PBEsol predicts that PtAu (space group No. 65) has a crystal density of 20.24 g/cm³, a nearest-neighbor distance averaged over all atoms of 2.775 angstrom, a lattice parameter a of 2.781 angstrom, a lattice parameter b of 4.804 angstrom, a lattice constant c of 4.815 angstrom and a mean Au-site bond distance (CN = 12) of 2.882 angstrom. PBEsol predicts that MnCo4Al2Ga (space group No. 47) has a total magnetic moment per atom of 0.54 μ_B/atom. WC gives SrFeAlSe4 (space group No. 125) (at 2 GPa) a mean atomic volume of 24.2 Å3/atom. HSE06 gives Ge3SiC2 (space group No. 8) (at 7.5 GPa) a computed band-gap energy of 0.00 eV.